With r²SCAN, we obtain for monoclinic BeZn₄O₅ in Cc a formation energy of -1.9 eV/atom.

Experimentally, TlO3H3 (phase not stated) has a formation enthalpy of -122.6 kcal/mol (298 K). With r2SCAN+rVV10, we obtain for rhombohedral TlO₃H₃ in R3̄ a formation energy of -1.0 eV/atom.

With r²SCAN, we obtain for Eu3Dy2Si3 in P4/mbm a formation energy of -0.6 eV/atom.

Calculations on YCrNbO6 in Pna21 with r2SCAN+U yield a formation energy of -3.0 eV/atom.

Calculations on rhombohedral Ni₄Co₅MgY₂ in R3m with r²SCAN yield a formation energy of -0.2 eV/atom.

Calculations on triclinic WLaO₅ in P1̄ with r2SCAN+rVV10 yield a formation energy of -2.8 eV/atom.

With HSE, we obtain for Cu5FeSc6O13 in P-6m2 a formation energy of -2.6 eV/atom.

Calculations on monoclinic SnGe₂ in C2/m with r²SCAN yield a formation energy of 0.0 eV/atom.

With r2SCAN+rVV10, we obtain for HfTiSe3 in R3m a formation energy of -1.3 eV/atom.

With r2SCAN+rVV10, we obtain for monoclinic Te₂Se₂O₃ in C2 a formation energy of -0.6 eV/atom.

With r²SCAN, we obtain for orthorhombic Pt₅Ti₃ in Ibam a formation energy of -1.0 eV/atom.

With r2SCAN+U+rVV10, we obtain for rhombohedral WMn₂ZnO₆ in R3 a formation energy of -2.1 eV/atom.